{"compound": "vacuum-separated HfO2 (-101) slab containing 8 cation layers and constructed from the monoclinic structure (space group P21/c)", "system": "surface loading of 3 H2O for every 35 Å² of each face", "method": "one-shot HSE06 on r2SCAN+rVV10 orbitals and geometries", "remark": "not checked against measurements", "total energy referenced to the bulk monoclinic (P21/c) crystal and isolated H2O molecules at T = 0 K [meV per cation]": -56.1}